Computed values

Calculations on Cu2ZnGeS2Te2 (C2, no. 5) with SevenNet-l3i5+D3(BJ) (machine-learned potential) yield a lowest optical phonon at the zone centre (negative if imaginary) of 51.63 cm⁻¹.
With MACE-MPA-0 (machine-learned potential), we obtain for TiAlO3 (Pnma, no. 62) a lowest optical phonon at the zone centre (negative if imaginary) of 63.90 cm⁻¹.
With optPBE-vdW, we obtain for Fe2CoGe (P4/mmm) a lowest optical phonon at the zone centre (negative if imaginary) of 137.9 cm⁻¹.
With PET-MAD-S 1.6 (machine-learned potential), we obtain for CdHg3ZnSe5 (Imm2) a lowest optical phonon at the zone centre (negative if imaginary) of 19.10 cm⁻¹.
Calculations on Cr4Mg2CAs (P-3m1, no. 164) with GGA-PBEsol yield a lowest optical phonon at the zone centre (negative if imaginary) of 63.06 cm⁻¹.
With GGA-PBEsol, we obtain for In2Al3PAs4 (Imm2, no. 44) a lowest optical phonon at the zone centre (negative if imaginary) of 47.62 cm⁻¹.
With GGA-PBEsol, we obtain for Ni5PdAl2 (I4/mmm, no. 139) a lowest optical phonon at the zone centre (negative if imaginary) of 102.2 cm⁻¹.
Calculations on Pb2SnHgS4 (P2/m, no. 10) with MACE-MPA-0 (machine-learned potential) yield a lowest optical phonon at the zone centre (negative if imaginary) of -64.23 cm⁻¹.
With PET-OMat-S (machine-learned potential), we obtain for MgHg2S2Se (Cmc21) a lowest optical phonon at the zone centre (negative if imaginary) of 27.32 cm⁻¹.
Calculations on ReMoP2 (P6_3/mmc, no. 194) with HSE06 yield a lowest optical phonon at the zone centre (negative if imaginary) of 84.25 cm⁻¹.
Calculations on In5N2As2Sb (Cm, no. 8) with PET-MAD-S 1.6 (machine-learned potential) yield a lowest optical phonon at the zone centre (negative if imaginary) of 41.84 cm⁻¹.
With SevenNet-0 (machine-learned potential), we obtain for Au2CuSn (Fm-3m, no. 225) a lowest optical phonon at the zone centre (negative if imaginary) of 54.38 cm⁻¹.
With GGA-PBEsol, we obtain for K3InH2F4 (C2/m, no. 12) a lowest optical phonon at the zone centre (negative if imaginary) of 78.31 cm⁻¹, a mean electronic relative permittivity of 2.284 and a long-wavelength refractive index (mean over directions) of 1.511.
With MACE-MPA-0 (machine-learned potential), we obtain for Sr2Ni2SiGe5 (Amm2, no. 38) a lowest optical phonon at the zone centre (negative if imaginary) of 88.00 cm⁻¹.
With MACE-MPA-0 (machine-learned potential), we obtain for Ni6IrCo (P4/mmm, no. 123) a lowest optical phonon at the zone centre (negative if imaginary) of 113.8 cm⁻¹.
With r²SCAN, we obtain for ScIn3C3 (P6_3/mmc, no. 194) (using the ScGa3C3 cell parameters) a lowest optical phonon at the zone centre (negative if imaginary) of -40.32 cm⁻¹.